DFT results

TASK on r2SCAN geometries gives heavily Bi-doped 4H-SiC (P6_3mc) with 2.78% substitution on the C sublattice (1.3×10²¹ cm⁻³) (neutral dopant in a periodic supercell, hexagonal site with 4 Si neighbors, undoped r2SCAN lattice parameters, 3m site symmetry, without SOC) (remark: not checked against measurements; another form is close in energy, and other methods may prefer it; one dopant per cell can't show mixed charge states) a number of conduction-band electrons per donor of 1.